Q: What does r2SCAN+rVV10 give for FrRbTl2Cl8 [I-4]?
A: The Rb 4p electron count per atom (filled states) is 6.0, the normalized first moment of the occupied Rb 4p projected density of states about the VBM is -8.14 eV, the Tl 6s electron count per atom (filled states) is 1.0, the normalized first moment of the occupied Tl 6s projected density of states about the VBM is -5.62 eV, the Tl 6p electron count per atom (filled states) is 1.3 and the Cl 3p electron count per atom (filled states) is 5.5.